First-principles data

Sc-substituted wurtzite AlN (8.33% cation-site substitution), (0001) film at 0% biaxial strain, one quasi-random Al44Sc4N48 cell
functional: r2SCAN+rVV10
effective coordination number of Al: 4.0
mean bond length of Al: 1.894 Å
effective coordination number of Sc: 4.0
mean bond length of Sc: 2.055 Å
effective coordination number of N: 3.9
mean bond length of N: 1.902 Å

wurtzite Al0.67Sc0.33N with Ge on 6.25% of the cation sites and compensating vacancies on 2.08% of the cation sites, stress-free, one quasi-random Al28Sc16Ge3N48 cell
functional: r2SCAN+rVV10
effective coordination number of Al: 4.0
mean bond length of Al: 1.905 Å
effective coordination number of Sc: 4.0
mean bond length of Sc: 2.079 Å
effective coordination number of Ge: 3.9
mean bond length of Ge: 1.875 Å

cubic rocksalt (B1) AlN with magnesium and titanium substituting 4.17% and 4.17% of the cations, respectively, stress-free, one quasi-random Al44Mg2Ti2N48 cell
functional: r2SCAN+rVV10
effective coordination number of Al: 6.0
mean bond length of Al: 2.022 Å
effective coordination number of Ti: 5.9
mean bond length of Ti: 2.044 Å
effective coordination number of Mg: 6.0
mean bond length of Mg: 2.108 Å

cubic rocksalt (B1) Al₀.₇₅Sc₀.₂₅N with calcium and zirconium substituting 4.17% and 4.17% of the cations, respectively, stress-free, one quasi-random Al32Sc12Zr2Ca2N48 cell
functional: r2SCAN+rVV10
effective coordination number of Al: 5.8
mean bond length of Al: 2.072 Å
effective coordination number of Sc: 5.9
mean bond length of Sc: 2.171 Å
effective coordination number of Ca: 5.9
mean bond length of Ca: 2.277 Å

aluminum-doped HfO₂, monoclinic P21/c polymorph, 6.25% cation-site substitution, 1.56% of O sites vacant as compensation, clamped to the polar phase's (111) plane at +1% biaxial strain, in its own lowest orientation, one quasi-random Hf30Al2O63 cell
functional: r2SCAN+rVV10
remark: the monoclinic phase is strongly distorted
effective coordination number of Al: 4.7
mean bond length of Al: 1.879 Å
effective coordination number of Hf: 6.0
mean bond length of Hf: 2.105 Å
effective coordination number of O: 3.0
mean bond length of O: 2.090 Å

zinc-blende Al₀.₇₅Sc₀.₂₅N doped with 18.8% Mg on the cation sublattice and compensated by 6.25% vacancies on the N sublattice, stress-free, one quasi-random Al27Sc12Mg9N45 cell
functional: r2SCAN+rVV10
effective coordination number of Al: 3.8
mean bond length of Al: 1.898 Å
effective coordination number of Sc: 3.9
mean bond length of Sc: 2.072 Å
effective coordination number of Mg: 3.2
mean bond length of Mg: 2.018 Å

wurtzite Al₀.₆₇Sc₀.₃₃N with 8.33% Mg and 8.33% Ti on the cation sublattice, stress-free, one quasi-random Al24Sc16Ti4Mg4N48 cell
functional: r2SCAN+rVV10
effective coordination number of Al: 3.9
mean bond length of Al: 1.906 Å
effective coordination number of Sc: 4.0
mean bond length of Sc: 2.082 Å
effective coordination number of Ti: 3.9
mean bond length of Ti: 1.935 Å

t-ZrO₂:Al (P42/nmc) with 6.25% Al on the cation sublattice and 1.56% charge-compensating V_O on the O sublattice, clamped to the polar phase's (001) plane at 0% biaxial strain, in its own lowest orientation, one quasi-random Zr30Al2O63 cell
functional: r2SCAN+rVV10
effective coordination number of Al: 4.0
mean bond length of Al: 1.813 Å
effective coordination number of Zr: 6.3
mean bond length of Zr: 2.138 Å
effective coordination number of O: 3.1
mean bond length of O: 2.111 Å

rutile-structured TiO₂ with Ti-site co-substitution of 1 Al and 1 Ta per 8-f.u. supercell, lowest arrangement found, (101) film clamped to the lattice of RuO2, space group P1
functional: r2SCAN+rVV10
remark: not checked against measurements; for one orientation of the dopants
effective coordination number of Al: 6
largest displacement of Al from its ideal site: 0.01 Å
mean bond length of Ta: 1.969 Å
shortest bond of Ta: 1.957 Å
effective coordination number of Ta: 6
largest displacement of Ta from its ideal site: 0.02 Å

wurtzite AlN with 12.5% Zn and 12.5% Zr on the cation sublattice, stress-free, one quasi-random Al36Zn6Zr6N48 cell
functional: r2SCAN+rVV10
effective coordination number of Al: 3.9
mean bond length of Al: 1.897 Å
effective coordination number of Zr: 4.0
mean bond length of Zr: 2.061 Å
effective coordination number of Zn: 3.9
mean bond length of Zn: 2.032 Å

calcium and titanium co-doped zinc blende AlN, 16.7 at.% Ca and 16.7 at.% Ti on the cation sublattice, stress-free, one quasi-random Al32Ca8Ti8N48 cell
functional: r2SCAN+rVV10
effective coordination number of Al: 3.9
mean bond length of Al: 1.906 Å
effective coordination number of Ti: 3.9
mean bond length of Ti: 1.928 Å
effective coordination number of Ca: 4.0
mean bond length of Ca: 2.261 Å

wurtzite AlN with Cr on 41.7% of the cation sites, stress-free, one quasi-random Al28Cr20N48 cell
functional: r2SCAN+rVV10
remark: an electronic state is unsure
effective coordination number of Al: 4.0
mean bond length of Al: 1.887 Å
effective coordination number of Cr: 4.0
mean bond length of Cr: 1.957 Å
effective coordination number of N: 3.9
mean bond length of N: 1.912 Å

antipolar Hf₀.₅Zr₀.₅O₂ (orthorhombic, Pbca, No. 61) with cation-site occupancies of 3.12% Al and 3.12% Y and a compensating O-site vacancy fraction of 1.56%, stress-free, one quasi-random Hf15Zr15AlYO63 cell
functional: r2SCAN+rVV10
effective coordination number of Al: 4.9
mean bond length of Al: 1.902 Å
effective coordination number of Hf: 6.8
mean bond length of Hf: 2.134 Å
effective coordination number of Zr: 6.6
mean bond length of Zr: 2.140 Å

B-substituted wurtzite AlN (6.25% cation-site substitution), stress-free, one quasi-random Al45B3N48 cell
functional: r2SCAN+rVV10
effective coordination number of Al: 4.0
mean bond length of Al: 1.884 Å
effective coordination number of B: 4.0
mean bond length of B: 1.664 Å
effective coordination number of N: 3.9
mean bond length of N: 1.860 Å

Ga-substituted wurtzite Al₀.₇₅Sc₀.₂₅N (8.33% cation-site substitution), stress-free, one quasi-random Al32Sc12Ga4N48 cell
functional: r2SCAN+rVV10
effective coordination number of Al: 4.0
mean bond length of Al: 1.901 Å
effective coordination number of Ga: 4.0
mean bond length of Ga: 1.956 Å
effective coordination number of Sc: 4.0
mean bond length of Sc: 2.073 Å

planar-constrained hexagonal h-AlN with 16.7% of the cations replaced by La, clamped to the wurtzite phase's (0001) plane at 0% biaxial strain, one quasi-random Al40La8N48 cell
functional: r2SCAN+rVV10
effective coordination number of Al: 3.5
mean bond length of Al: 1.858 Å
effective coordination number of La: 3.7
mean bond length of La: 2.318 Å
effective coordination number of N: 3.0
mean bond length of N: 1.859 Å

wurtzite AlN with Ca on 8.33% of the cation sites and O on 8.33% of the anion sites, stress-free, one quasi-random Al44Ca4N44O4 cell
functional: r2SCAN+rVV10
effective coordination number of Al: 4.0
mean bond length of Al: 1.890 Å
effective coordination number of Ca: 4.1
mean bond length of Ca: 2.226 Å
effective coordination number of N: 3.8
mean bond length of N: 1.896 Å

wurtzite Al0.67Sc0.33N with La on 16.7% of the cation sites, (0001) film at -1% biaxial strain, one quasi-random Al24Sc16La8N48 cell
functional: r2SCAN+rVV10
effective coordination number of Al: 3.9
mean bond length of Al: 1.916 Å
effective coordination number of Sc: 4.0
mean bond length of Sc: 2.105 Å
effective coordination number of La: 4.1
mean bond length of La: 2.372 Å

rock salt AlN with Er on 50% of the cation sites, stress-free, one quasi-random Al24Er24N48 cell
functional: r2SCAN+rVV10
effective coordination number of Al: 4.6
mean bond length of Al: 2.038 Å
effective coordination number of Er: 5.6
mean bond length of Er: 2.335 Å
effective coordination number of N: 4.5
mean bond length of N: 2.148 Å

La-substituted wurtzite AlN (8.33% cation-site substitution), (0001) film at +2% biaxial strain, one quasi-random Al44La4N48 cell
functional: r2SCAN+rVV10
effective coordination number of Al: 3.9
mean bond length of Al: 1.921 Å
effective coordination number of La: 4.2
mean bond length of La: 2.341 Å
effective coordination number of N: 3.7
mean bond length of N: 1.926 Å

rocksalt (RS) Al₀.₇₅Sc₀.₂₅N supercell with 12.5 substitutional Ca atoms per 100 cation sites and 4.17 compensating vacancies per 100 N sites, stress-free, one quasi-random Al30Sc12Ca6N46 cell
functional: r2SCAN+rVV10
effective coordination number of Al: 5.4
mean bond length of Al: 2.051 Å
effective coordination number of Sc: 5.5
mean bond length of Sc: 2.174 Å
effective coordination number of Ca: 5.1
mean bond length of Ca: 2.300 Å

polar o-HfO₂ with 12.5% of the cations replaced by Al, placed by filling adjacent cation planes normal to its b axis in turn, and 3.12% of the O sites vacant for compensation, stress-free, Hf28Al4O62 cell
functional: r2SCAN+rVV10
effective coordination number of Al: 4.8
mean bond length of Al: 1.865 Å
effective coordination number of Hf: 6.6
mean bond length of Hf: 2.121 Å
effective coordination number of O: 3.2
mean bond length of O: 2.079 Å

wurtzite AlN with Ca on 8.33% of the cation sites and Zr on 8.33% of the cation sites, (0001) film at +2% biaxial strain, one quasi-random Al40Ca4Zr4N48 cell
functional: r2SCAN+rVV10
effective coordination number of Al: 3.9
mean bond length of Al: 1.918 Å
effective coordination number of Ca: 4.1
mean bond length of Ca: 2.277 Å
effective coordination number of Zr: 4.1
mean bond length of Zr: 2.087 Å

rock salt Ga0.75Sc0.25N with Al on 33.3% of the cation sites, stress-free, one quasi-random Ga20Al16Sc12N48 cell
functional: r2SCAN+rVV10
effective coordination number of Al: 5.9
mean bond length of Al: 2.071 Å
effective coordination number of Sc: 5.9
mean bond length of Sc: 2.174 Å
effective coordination number of Ga: 5.9
mean bond length of Ga: 2.111 Å

rock-salt Al₀.₇₅Sc₀.₂₅N with 12.5% Zr substitution and 4.17% compensating cation vacancies (both per cation site), stress-free, one quasi-random Al28Sc12Zr6N48 cell
functional: r2SCAN+rVV10
effective coordination number of Al: 5.7
mean bond length of Al: 2.067 Å
effective coordination number of Sc: 5.8
mean bond length of Sc: 2.178 Å
effective coordination number of Zr: 5.8
mean bond length of Zr: 2.168 Å

wurtzite AlN with Mg on 8.33% of the cation sites and Hf on 8.33% of the cation sites, (0001) film at +2% biaxial strain, one quasi-random Al40Mg4Hf4N48 cell
functional: r2SCAN+rVV10
effective coordination number of Al: 4.0
mean bond length of Al: 1.913 Å
effective coordination number of Mg: 4.0
mean bond length of Mg: 2.077 Å
effective coordination number of Hf: 4.1
mean bond length of Hf: 2.056 Å

zinc blende Al₀.₆₇Sc₀.₃₃N doped with 4.17% Y on the cation sites, stress-free, one quasi-random Al30Sc16Y2N48 cell
functional: r2SCAN+rVV10
effective coordination number of Al: 4.0
mean bond length of Al: 1.915 Å
effective coordination number of Sc: 4.0
mean bond length of Sc: 2.077 Å
effective coordination number of Y: 4.0
mean bond length of Y: 2.197 Å

In-substituted wurtzite Al₀.₈₃Sc₀.₁₇N (4.17% cation-site substitution), stress-free, one quasi-random Al38Sc8In2N48 cell
functional: r2SCAN+rVV10
effective coordination number of Al: 4.0
mean bond length of Al: 1.901 Å
effective coordination number of In: 4.0
mean bond length of In: 2.112 Å
effective coordination number of Sc: 4.0
mean bond length of Sc: 2.066 Å

planar-constrained hexagonal h-AlN with 25% of the cations replaced by In, stress-free, one quasi-random Al36In12N48 cell
functional: r2SCAN+rVV10
effective coordination number of Al: 4.2
mean bond length of Al: 1.951 Å
effective coordination number of In: 4.7
mean bond length of In: 2.157 Å
effective coordination number of N: 4.1
mean bond length of N: 1.986 Å

Hf₀.₅Zr₀.₅O₂:Al,Ta (6.25 and 6.25 cat%, respectively) in the monoclinic P21/c phase, stress-free, one quasi-random Hf14Zr14Al2Ta2O64 cell
functional: r2SCAN+rVV10
effective coordination number of Al: 5.4
mean bond length of Al: 1.947 Å
effective coordination number of Hf: 6.7
mean bond length of Hf: 2.123 Å
effective coordination number of Zr: 6.6
mean bond length of Zr: 2.129 Å

zinc blende Al₀.₇₅Sc₀.₂₅N doped with 12.5% In on the cation sites, stress-free, one quasi-random Al30Sc12In6N48 cell
functional: r2SCAN+rVV10
effective coordination number of Al: 4.0
mean bond length of Al: 1.912 Å
effective coordination number of Sc: 4.0
mean bond length of Sc: 2.071 Å
effective coordination number of In: 4.0
mean bond length of In: 2.133 Å

Y-doped rocksalt Al₀.₇₅Sc₀.₂₅N with 4.17% of the cation sites substituted, stress-free, one quasi-random Al34Sc12Y2N48 cell
functional: r2SCAN+rVV10
effective coordination number of Al: 5.8
mean bond length of Al: 2.070 Å
effective coordination number of Sc: 5.9
mean bond length of Sc: 2.163 Å
effective coordination number of Y: 5.9
mean bond length of Y: 2.225 Å